First-principles data

gas-phase dissociative electron attachment e⁻ + SiCl2(NMe3) → SiCl2⁻ + NMe3 by CCSD(T)//ωB97X-D3(BJ) (remark: not checked against measurements) → thermochemical threshold energy at 0 K 0.05 eV
the gas-phase dissociative electron attachment e⁻ + AsH2(vinyl) → AsH(vinyl)⁻ + H by B2GP-PLYP-D3(BJ)//ωB97X-D3(BJ) (remark: not checked against measurements) → thermochemical threshold energy at 0 K 1.67 eV